Computed values

compound	symmetry	system	theory	remark	result
cubic Y₂O₃	Ia3̄, no. 206	(N_{O}–Ge_{Y}) defect complex, minimum-energy configuration at every charge state	HSE06 hybrid DFT	not checked against measurements	change in defect formation energy at -1.5% volumetric strain under hydrostatic deformation, charge state 0 -132 meV; change in defect formation energy at +1.5% volumetric strain under hydrostatic deformation, charge state 0 122 meV; ΔEf at -2% biaxial strain in the (001) plane, lowest-energy defect orientation, q = 0 -240 meV; ΔEf at +2% biaxial strain in the (001) plane, lowest-energy defect orientation, q = 0 76 meV; change in defect formation energy at -1% strain under uniaxial stress along [110] for charge state 0, most favorable orientation -50 meV; change in defect formation energy at +1% strain under uniaxial stress along [110] for charge state 0, most favorable orientation -8 meV
MgO	Fm-3m	Li on Mg's site next to N on O's site, in its lowest form at each charge	HSE06 hybrid DFT	the supercell may bias an open shell's anisotropy; not checked against measurements	change in defect formation energy at -1.5% volumetric strain under hydrostatic deformation, charge state 0 41 meV; change in defect formation energy at +1.5% volumetric strain under hydrostatic deformation, charge state 0 -44 meV; ΔEf at -2% biaxial strain in the (001) plane, lowest-energy defect orientation, q = 0 48 meV; ΔEf at +2% biaxial strain in the (001) plane, lowest-energy defect orientation, q = 0 -100 meV; change in defect formation energy at -1% strain under uniaxial stress along [110] for charge state 0, most favorable orientation -15 meV; change in defect formation energy at +1% strain under uniaxial stress along [110] for charge state 0, most favorable orientation -58 meV
Si	-	(Liᵢ–Au_{Si}) defect complex, minimum-energy configuration at every charge state	HSE06 hybrid DFT	the spin is unsure	formation enthalpy change ΔHf of the defect (q = +1, EF = E_VBM) at -1.5% hydrostatic volumetric strain 91 meV; formation enthalpy change ΔHf of the defect (q = +1, EF = E_VBM) at +1.5% hydrostatic volumetric strain -89 meV; change in defect formation energy at -2% biaxial strain in the (001) plane, most favorable orientation, charge state +1, Fermi level at the VBM 231 meV; change in defect formation energy at +2% biaxial strain in the (001) plane, most favorable orientation, charge state +1, Fermi level at the VBM 3 meV; change in defect formation energy at -1% strain under uniaxial stress along [110] for charge state +1, most favorable orientation, Fermi level at the VBM 105 meV; change in defect formation energy at +1% strain under uniaxial stress along [110] for charge state +1, most favorable orientation, Fermi level at the VBM 0 meV
3C-SiC	-	(B_{C}–Al_{Si}) defect complex, minimum-energy configuration at every charge state	HSE06 hybrid DFT	not checked against measurements	formation enthalpy change ΔHf of the defect (q = -1, EF = E_VBM) at -1.5% hydrostatic volumetric strain 185 meV; formation enthalpy change ΔHf of the defect (q = -1, EF = E_VBM) at +1.5% hydrostatic volumetric strain -184 meV; change in defect formation energy at -2% biaxial strain in the (001) plane, most favorable orientation, charge state -1, Fermi level at the VBM 207 meV; change in defect formation energy at +2% biaxial strain in the (001) plane, most favorable orientation, charge state -1, Fermi level at the VBM -502 meV; change in defect formation energy at -1% strain under uniaxial stress along [110] for charge state -1, most favorable orientation, Fermi level at the VBM -19 meV; change in defect formation energy at +1% strain under uniaxial stress along [110] for charge state -1, most favorable orientation, Fermi level at the VBM -154 meV
Ge	-	(P_{Ge}–Bi_{Ge}) defect complex, minimum-energy configuration at every charge state	HSE06 hybrid DFT	-	change in defect formation energy at -1.5% volumetric strain under hydrostatic deformation, charge state 0 75 meV; change in defect formation energy at +1.5% volumetric strain under hydrostatic deformation, charge state 0 -76 meV; ΔEf at -2% biaxial strain in the (001) plane, lowest-energy defect orientation, q = 0 109 meV; ΔEf at +2% biaxial strain in the (001) plane, lowest-energy defect orientation, q = 0 -150 meV; change in defect formation energy at -1% strain under uniaxial stress along [110] for charge state 0, most favorable orientation 4 meV; change in defect formation energy at +1% strain under uniaxial stress along [110] for charge state 0, most favorable orientation -60 meV
ordered Hf₀.₅Zr₀.₅O₂	Pc, no. 7	(Y_{Hf}–Al_{Zr}) defect complex, ordered alloy, ground-state structure in each charge state	HSE06 hybrid DFT	not checked against measurements	change in defect formation energy at -1.5% volumetric strain under hydrostatic deformation, charge state 0 126 meV; change in defect formation energy at +1.5% volumetric strain under hydrostatic deformation, charge state 0 -133 meV; ΔE_form (-2% biaxial strain, (001) plane, q = 0) 112 meV; ΔE_form (+2% biaxial strain, (001) plane, q = 0) -214 meV; change in defect formation energy at -1% strain under uniaxial stress along [100], charge state 0 -12 meV; change in defect formation energy at +1% strain under uniaxial stress along [100], charge state 0 0 meV
bixbyite In₂O₃	Ia3̄, no. 206	(W_{In}–N_{O}) defect complex, minimum-energy configuration at every charge state	HSE06 hybrid DFT	the pair may not be bound; not checked against measurements	formation enthalpy change ΔHf of the defect (q = +4, EF = E_VBM) at -1.5% hydrostatic volumetric strain 138 meV; formation enthalpy change ΔHf of the defect (q = +4, EF = E_VBM) at +1.5% hydrostatic volumetric strain -141 meV; change in defect formation energy at -2% biaxial strain in the (001) plane, most favorable orientation, charge state +4, Fermi level at the VBM 239 meV; change in defect formation energy at +2% biaxial strain in the (001) plane, most favorable orientation, charge state +4, Fermi level at the VBM -181 meV; change in defect formation energy at -1% strain under uniaxial stress along [110] for charge state +4, most favorable orientation, Fermi level at the VBM 6 meV; change in defect formation energy at +1% strain under uniaxial stress along [110] for charge state +4, most favorable orientation, Fermi level at the VBM -52 meV
AlN	-	(Zn_{Al}–S_{N}) defect complex, minimum-energy configuration at every charge state	HSE06 hybrid DFT	not checked against measurements	change in defect formation energy at -1.5% volumetric strain under hydrostatic deformation, charge state 0 298 meV; change in defect formation energy at +1.5% volumetric strain under hydrostatic deformation, charge state 0 -292 meV; ΔE_form (-2% biaxial strain, (001) plane, q = 0) 558 meV; ΔE_form (+2% biaxial strain, (001) plane, q = 0) -561 meV; change in defect formation energy at -1% strain under uniaxial stress along [100] for charge state 0, most favorable orientation 94 meV; change in defect formation energy at +1% strain under uniaxial stress along [100] for charge state 0, most favorable orientation -109 meV
alpha-Al₂O₃	-	vanadium replacing Al, minimum-energy configuration at every charge state	HSE06 hybrid DFT	the supercell may bias an open shell's anisotropy; not checked against measurements	formation enthalpy change ΔHf of the defect (q = -1, EF = E_VBM) at -1.5% hydrostatic volumetric strain 176 meV; formation enthalpy change ΔHf of the defect (q = -1, EF = E_VBM) at +1.5% hydrostatic volumetric strain -173 meV; change in defect formation energy at -2% biaxial strain in the (001) plane for charge state -1, with the Fermi level at the VBM 319 meV; change in defect formation energy at +2% biaxial strain in the (001) plane for charge state -1, with the Fermi level at the VBM -550 meV; change in defect formation energy at -1% strain under uniaxial stress along [100] for charge state -1, most favorable orientation, Fermi level at the VBM 55 meV; change in defect formation energy at +1% strain under uniaxial stress along [100] for charge state -1, most favorable orientation, Fermi level at the VBM -98 meV
monoclinic ZrO₂	-	(Si_{Zr}–N_{O}) defect complex, minimum-energy configuration at every charge state	HSE06 hybrid DFT	not checked against measurements	formation enthalpy change ΔHf of the defect (q = +3, EF = E_VBM) at -1.5% hydrostatic volumetric strain -47 meV; formation enthalpy change ΔHf of the defect (q = +3, EF = E_VBM) at +1.5% hydrostatic volumetric strain -1 meV; change in defect formation energy at -2% biaxial strain in the (001) plane for charge state +3, with the Fermi level at the VBM -166 meV; change in defect formation energy at +2% biaxial strain in the (001) plane for charge state +3, with the Fermi level at the VBM -122 meV; strain-induced shift in formation energy for charge state q = +3 with EF at the valence band maximum, uniaxial stress along [100], ε = -1% 1 meV; strain-induced shift in formation energy for charge state q = +3 with EF at the valence band maximum, uniaxial stress along [100], ε = +1% -13 meV
GaN	-	(Sn_{Ga}–F_{N}) defect complex, minimum-energy configuration at every charge state	HSE06 hybrid DFT	the pair may not be bound; not checked against measurements	formation enthalpy change ΔHf of the defect (q = +3, EF = E_VBM) at -1.5% hydrostatic volumetric strain 274 meV; formation enthalpy change ΔHf of the defect (q = +3, EF = E_VBM) at +1.5% hydrostatic volumetric strain -270 meV; change in defect formation energy at -2% biaxial strain in the (001) plane for charge state +3, with the Fermi level at the VBM 848 meV; change in defect formation energy at +2% biaxial strain in the (001) plane for charge state +3, with the Fermi level at the VBM -444 meV; change in defect formation energy at -1% strain under uniaxial stress along [100] for charge state +3, most favorable orientation, Fermi level at the VBM 254 meV; change in defect formation energy at +1% strain under uniaxial stress along [100] for charge state +3, most favorable orientation, Fermi level at the VBM -39 meV
polar orthorhombic HfO₂	Pca2₁, no. 29	(Hᵢ–Sc_{Hf}) defect complex, minimum-energy configuration at every charge state	HSE06 hybrid DFT	not checked against measurements	change in defect formation energy at -1.5% volumetric strain under hydrostatic deformation, charge state 0 32 meV; change in defect formation energy at +1.5% volumetric strain under hydrostatic deformation, charge state 0 -36 meV; ΔE_form (-2% biaxial strain, (001) plane, q = 0) 22 meV; ΔE_form (+2% biaxial strain, (001) plane, q = 0) -42 meV; change in defect formation energy at -1% strain under uniaxial stress along [100], charge state 0 5 meV; change in defect formation energy at +1% strain under uniaxial stress along [100], charge state 0 -5 meV